Calculated properties

HgGaBr4 (space group P-1), at 6 GPa
functional: optB88-vdW
remark: without LO-TO splitting
top optical phonon: 297 cm⁻¹

Hf2InN (hafnium indium nitride) (space group P63/mmc), +3% equibiaxial strain in (11-20), other strain components zero
functional: hybrid DFT (HSE06)
remark: without LO-TO splitting
top optical phonon: 519 cm⁻¹

HfYB4 (hafnium yttrium boride) (space group Pmmm)
functional: hybrid DFT (HSE06)
remark: without LO-TO splitting
top optical phonon: 828 cm⁻¹

intermetallic TiV2Ga3 (space group Cmmm), uniaxial ε_[010] = +2.4%, ε⊥ = 0
functional: PET-OMAD-S (machine-learned potential)
remark: without LO-TO splitting
top optical phonon: 297 cm⁻¹